With DFT (PBEsol), we obtain for WMoN in I41md (-2% uniaxial strain along [110]) a lattice constant a of 4.206 Å, a lattice constant c of 7.993 Å, a density of 13.81 g/cm³, a mean distance to the nearest neighbour of 2.096 Å, a shortest distance from N to its first shell of neighbours of 2.095 Å and a longest distance from N to its first shell of neighbours of 2.105 Å.